Computed values

Within DFT-r2SCAN, NbMo5 (space group Cmmm) is found to have a field gradient Vzz (Nb) of -0.58 ×10²¹ V/m², a field gradient's asymmetry (Nb) of 0.30, a quadrupole coupling size (Nb) of 4.49 MHz and a highest NQR line (Nb) of 0.743 MHz.